Simulation summary

tetragonal O6OsY2 in P4_2/mnm, helium in an interstitial position (He_i) by r2SCAN meta-GGA => binding energy of one added He atom -0.82 eV, volume that one added He atom takes up -3.7 Å³, change of the cell's net moment with one He atom added 0.00 μB
triclinic C2Hf9N8 in P-1, helium in an interstitial position (He_i) by r2SCAN meta-GGA => binding energy of one added He atom -0.77 eV, volume that one added He atom takes up 1.6 Å³
ramsdellite O2Ti, helium in an interstitial position (He_i) by r2SCAN meta-GGA => binding energy of one added He atom -0.97 eV, volume that one added He atom takes up 7.4 Å³, change of the cell's net moment with one He atom added 0.00 μB
orthorhombic As2NbRbSi10Ti4Zr in Pmmn, helium in an interstitial position (He_i) by r2SCAN meta-GGA => binding energy of one added He atom -0.41 eV, volume that one added He atom takes up 7.1 Å³, change of the cell's net moment with one He atom added 0.00 μB
Nb2Ru3Ge2 in R3m, interstitial He by r2SCAN meta-GGA => binding energy of one added He atom -1.40 eV, volume that one added He atom takes up 2.6 Å³, change of the cell's net moment with one He atom added 0.00 μB
rhombohedral P3Sc4 in R-3m, helium in an interstitial position (He_i) by r2SCAN meta-GGA => binding energy of one added He atom -1.49 eV, volume that one added He atom takes up 9.2 Å³, change of the cell's net moment with one He atom added 0.00 μB
orthorhombic AlGaMgO4 in Imma, helium in an interstitial position (He_i) by r2SCAN meta-GGA => binding energy of one added He atom -1.28 eV, volume that one added He atom takes up 2.8 Å³, change of the cell's net moment with one He atom added 0.00 μB
cubic H12La3Pd4 in Im-3m, helium in an interstitial position (He_i) by r2SCAN meta-GGA => binding energy of one added He atom -0.16 eV, volume that one added He atom takes up 1.0 Å³, change of the cell's net moment with one He atom added 0.00 μB
Eu3ClF6 in P63/m, interstitial He by r2SCAN meta-GGA => binding energy of one added He atom -0.07 eV, volume that one added He atom takes up 1.8 Å³, change of the cell's net moment with one He atom added 0.00 μB
Ba4Sc2Hf2O11 in Ima2, interstitial He by r2SCAN meta-GGA => binding energy of one added He atom -0.30 eV, volume that one added He atom takes up 1.2 Å³, change of the cell's net moment with one He atom added 0.00 μB
orthorhombic-I O2Zr in Pbca, helium in an interstitial position (He_i) by r2SCAN meta-GGA (remark: in a cell of 24 atoms) => binding energy of one added He atom -1.20 eV, volume that one added He atom takes up 2.7 Å³
orthorhombic Hf2LuN8Ta4 in Cmcm, helium in an interstitial position (He_i) by r2SCAN meta-GGA => binding energy of one added He atom -0.85 eV, volume that one added He atom takes up 1.7 Å³, change of the cell's net moment with one He atom added 0.00 μB
cubic GeHfPd in F-43m, helium in an interstitial position (He_i) by r2SCAN meta-GGA => binding energy of one added He atom -1.19 eV, volume that one added He atom takes up 3.1 Å³, change of the cell's net moment with one He atom added 0.00 μB
Sc3Cu2ZnN in Fd-3m, interstitial He by r2SCAN meta-GGA => binding energy of one added He atom -1.69 eV, volume that one added He atom takes up 1.5 Å³, change of the cell's net moment with one He atom added 0.00 μB
Cs3W2Si2N8 in P-4m2, interstitial He by r2SCAN meta-GGA => binding energy of one added He atom -0.01 eV, volume that one added He atom takes up 0.2 Å³, change of the cell's net moment with one He atom added 0.00 μB
rhombohedral C7Na2Ta6 in R-3m, helium in an interstitial position (He_i) by r2SCAN meta-GGA (remark: in a cell of 45 atoms) => binding energy of one added He atom -0.73 eV, volume that one added He atom takes up 6.5 Å³